Formula	Case	Functional	Remark	Ge-H distance (breaking bond) [Å]	Ge-H Mayer bond order (breaking bond)	W-Ge distance (forming bond) [Å]	W-Ge Mayer bond order (forming bond)	W-H distance (forming bond) [Å]	W-H Mayer bond order (forming bond)
transition state of the gas-phase oxidative addition WCp2 + GeH4 → WH(GeH3)Cp2	singlet-state reaction	ωB97X-D3(BJ)	spin-contaminated	1.55	0.84	3.65	0.12	2.43	0.11